Within DFT-PBEsol, the SnPb₄SeTe₄(11-20) surface [R3m, #160] (9.1 Å thick layer) is found to have an EA of 3.95 eV.
Within DFT (r2SCAN), Cu3Au-type Rh₃Hf is found to have a N(E) within ~0.2 eV of EF of 0.809 states/eV per atom and an avg. Fermi velocity vF of 4.645 10⁵ m/s.